HgMg$_2$Te$_3$ (I-4m2) by r2SCAN+rVV10 -> total magnetic moment per atom 0.00 Bohr magnetons per atom
CsBiO3 (Pm-3m) by r2SCAN (remark: the magnetic order is undecided) -> total magnetic moment per atom 0.04 Bohr magnetons per atom